Ge5SSe3Te (R3m), R3m order with 7% unlike pairs by r2SCAN meta-GGA → total energy with respect to the R3m configuration with 29% unlike-atom pairs 0.664 meV per atom
Sc2MnMoO6 (#146) by DFT (PBEsol) (remark: doubtful) → atomic volume 11 A^3/atom